First-principles data

Task: estimate the r2SCAN+D3(BJ) result for TaB2F8 [C2/m] (fixed VB2F8 cell) (remark: without LO-TO splitting).
Answer: highest zone-center phonon 1280 cm-1

Task: estimate the PET-OMat-S+D3(BJ) (machine-learned potential) result for AgGeP [R3m] (fixed AgSiP cell) (remark: without LO-TO splitting).
Answer: highest zone-center phonon 456 cm-1